{"compound": "bare TiN(100)", "system": "reaction [C2H5S]* + Mo(CO)6 → [C2H5S]Mo(CO)5* + CO at a full inhibitor layer of ethanethiol (bound by EtSH → C2H5S* + ½ H2; 5.0 per nm²), 1.78 nm² cell, gas at 10 Pa", "method": "transition-state theory on r2SCAN+rVV10", "remark": "not checked against measurements; an unconfirmed saddle; other bonds change too; with estimated vibrations", "log k_b (base 10, backward reaction, s⁻¹) at 250 °C": 6.8, "base-10 logarithm of the reactive sticking coefficient, 250 °C": -16.7}